First-principles data

| formula | space group | theory | energy of formation [eV per atom] |
|---|---|---|---|
| Cu16Si8PoSe16S7 | Pm | r2SCANh | -0.4 |